At the DFT-r2SCAN level, a Ga atom (neighbours O at 1.83, 1.85 and 1.95 Å; H at 1.52 Å; nearest metal Ga at 2.72 Å; 1.52 Å from the defect) at an O vacancy holding two H (charge 0; as two H on metals; the missing O was bonded to 3 Ga; nearest metals Ga at 1.8 Å, Ga at 2.1 Å, Ga at 2.2 Å, Zn at 3.4 Å and Ga at 3.5 Å) in amorphous Ga-Zn oxide (Ga:Zn = 2:1) (remark: not checked against measurements; a learned potential made the glass; with the core hole its sign may differ) shows an initial-state Ga 1s binding-energy shift (relative to its element's mean in the defect-free film) of -0.33 eV and an initial-state Ga 1s binding-energy shift (relative to the same atom without the defect) of -0.75 eV. At the DFT-r2SCAN level, a Ga atom (bonded to 4 O; to 5 O without the defect; 2.37 Å from the defect) at an O vacancy (charge +2; the missing O was bonded to 2 In and 2 Ga; nearest metals Ga at 2.1 Å, In at 2.3 Å, Ga at 2.4 Å, In at 2.7 Å and Ga at 3.3 Å) in non-crystalline In–Ga–Zn oxide with [In]:[Ga]:[Zn] = 2:3:1 (remark: not checked against measurements; a learned potential made the glass; without the cell's charged background, about 0.2 eV higher per unit of positive charge; with the core hole its sign may differ) shows an initial-state Ga 1s binding-energy shift (relative to its element's mean in the defect-free film) of 0.12 eV and an initial-state Ga 1s binding-energy shift (relative to the same atom without the defect) of 0.36 eV. According to DFT-r2SCAN, a Ga atom (bonded to 4 O; to 5 O without the defect; 2.41 Å from the defect) at an O vacancy (charge +2; the missing O was bonded to 3 In and 1 Ga; nearest metals In at 2.3 Å, Ga at 2.4 Å, In at 2.6 Å, In at 2.8 Å and In at 3.8 Å) in amorphous In-Ga-O with In:Ga = 1:1 (remark: not checked against measurements; a learned potential made the glass; without the cell's charged background, about 0.2 eV higher per unit of positive charge; with the core hole its sign may differ) has an initial-state Ga 1s binding-energy shift (relative to its element's mean in the defect-free film) of 0.18 eV and an initial-state Ga 1s binding-energy shift (relative to the same atom without the defect) of 0.13 eV. According to DFT-r2SCAN, a Ga atom (bonded to 5 O; 3.59 Å from the defect) at an O vacancy (charge 0; the missing O was bonded to 3 Ga; nearest metals Ga at 1.4 Å, Ga at 1.7 Å, Ga at 2.1 Å, Ga at 3.1 Å and Ga at 3.6 Å) in amorphous In-Ga-O with In:Ga = 1:5 (remark: not checked against measurements; a learned potential made the glass; with the core hole its sign may differ) has an initial-state Ga 1s binding-energy shift (relative to its element's mean in the defect-free film) of -0.02 eV and an initial-state Ga 1s binding-energy shift (relative to the same atom without the defect) of 0.01 eV.